Computed values

According to r²SCAN+U, monoclinic AgVP2O7 in P2_1/c, No. 14 has a first-neighbor distance r(P–O) of 1.49 Å, a first-neighbor distance r(V–O) of 1.96 Å and a first-neighbor distance r(Ag–O) of 2.36 Å.

At the DFT-r2SCAN level, monoclinic Sr3Mg7Pt4 in C2/m, No. 12 shows a first-neighbor distance r(Mg–Pt) of 2.67 Å and a first-neighbor distance r(Sr–Pt) of 3.15 Å.

At the r²SCAN+U level, triclinic Tl2NpTe2O8 in P-1, No. 2 shows a first-neighbor distance r(Np–O) of 1.79 Å, a first-neighbor distance r(Te–O) of 1.86 Å and a first-neighbor distance r(Tl–O) of 2.50 Å.

According to r²SCAN+rVV10, KTlTe5 in Cm has a shortest Te–Te distance of 2.81 Å, a first-neighbor distance r(Tl–Te) of 3.45 Å and a first-neighbor distance r(K–Te) of 3.57 Å.

According to r²SCAN+U, Co8O2(TeO6)(AsO4)2 in P21/c has a first-neighbor distance r(As–O) of 1.68 Å, a first-neighbor distance r(Te–O) of 1.93 Å and a first-neighbor distance r(Co–O) of 1.96 Å.

According to r²SCAN+rVV10, C4H8Br2CdN8 in P21/c has a first-neighbor distance r(N–H) of 1.01 Å, a first-neighbor distance r(C–N) of 1.18 Å, a first-neighbor distance r(Cd–N) of 2.31 Å and a first-neighbor distance r(H–Br) of 2.41 Å.

According to DFT-r2SCAN, cubic Ra2SrIrO6 in Fm-3m, No. 225 has a first-neighbor distance r(Ir–O) of 1.93 Å, a first-neighbor distance r(Sr–O) of 2.40 Å and a first-neighbor distance r(Ra–O) of 3.07 Å.

At the r²SCAN+rVV10 level, monoclinic Fr2PbPoSe in P2_1/m, No. 11 shows a first-neighbor distance r(Pb–Se) of 2.68 Å, a first-neighbor distance r(Pb–Po) of 3.19 Å and a first-neighbor distance r(Fr–Se) of 3.58 Å.

At the r²SCAN+rVV10 level, Rb2CdP2S6 in P21/c shows a first-neighbor distance r(P–S) of 2.02 Å, a first-neighbor distance r(Cd–S) of 2.70 Å and a first-neighbor distance r(Rb–S) of 3.35 Å.

At the DFT-r2SCAN level, tetragonal YMg2Pd2 in I4/mmm, No. 139 shows a shortest Pd–Pd distance of 2.65 Å, a first-neighbor distance r(Mg–Pd) of 2.68 Å and a first-neighbor distance r(Y–Pd) of 3.14 Å.

At the DFT-r2SCAN level, cubic TaMo in Pm-3m, No. 221 shows a first-neighbor distance r(Ta–Mo) of 2.78 Å.

According to r²SCAN+rVV10, orthorhombic PdPtAuTe4 in Imma, No. 74 has a first-neighbor distance r(Au–Te) of 2.69 Å, a first-neighbor distance r(Pd–Te) of 2.70 Å and a first-neighbor distance r(Pt–Te) of 2.70 Å.

At the r²SCAN+rVV10 level, rhombohedral Na2TlAgBr6 in R3, No. 146 shows a first-neighbor distance r(Tl–Br) of 2.76 Å, a first-neighbor distance r(Ag–Br) of 2.77 Å and a first-neighbor distance r(Na–Br) of 2.89 Å.

At the DFT-r2SCAN level, trigonal Zn2Ga3 in P-3m1, No. 164 shows a first-neighbor distance r(Zn–Ga) of 2.62 Å.

At the DFT-r2SCAN level, tetragonal W8Mn in I4/mmm, No. 139 shows a first-neighbor distance r(W–Mn) of 2.71 Å and a shortest W–W distance of 2.71 Å.

According to DFT-r2SCAN, tetragonal PdZnIn4 in P4/mmm, No. 123 has a first-neighbor distance r(Pd–In) of 2.77 Å and a first-neighbor distance r(Zn–In) of 2.81 Å.